AgTaO3 (C2/m, monoclinic) was studied in HSE06 hybrid DFT, where its calculated E_gap equals 3.26 eV.